HSE06 ΔSCF on r2SCAN+rVV10 geometries run on OH-terminated amorphous InGaZnO4 (6.9 OH nm⁻²), O atom (in CO2; bonded to C, and to 2 Zn of the surface) of reacted CO2 (turned into CHO3 (with OH from the slab, on In and Zn)), 0.86 nm⁻² coverage (remark: not checked against measurements; one small patch, and a learned potential made the glass; the surface is metastable, as it has a lower form; other products may be lower) finished: core-level O 1s binding-energy shift (relative to O bonded to C in gaseous CO2) = -4.30 eV